With r2SCAN, we obtain for a (101)-oriented surface of V3Cr2 intermetallic (space group #139) a surface energy of 2.68 J m⁻².
With r2SCAN, we obtain for W7Cr intermetallic (space group #229) a computed electronic band gap of 0.00 eV.